Formula & Symmetry & measured & Functional & Computed band-gap energy [eV] \\
\hline
Au2SnCuIn2 & C2 & - & DFT (LDA) & 0.00 \\
Rb2KInI4 & P2/m & - & DFT-r2SCAN & 3.30 \\
KCu4P3 & R-3m & - & DFT-HSE06 & 0.00 \\
SrAuZnGa2 & I-4m2 & - & DFT-HSE06 & 0.00 \\
Na2PbGeTe3Se & Cm & - & DFT-HSE06 & 1.40 \\
Cd2Zn5S5Te2 & R3m & - & DFT-HSE06 & 1.03 \\
anatase-type ZrO2 & - & ZrO2 (phase not stated): band gap = 5.8 eV (gate oxide) & mBJ & 4.87 \\
SnC & Cm & - & HISS & 0.00 \\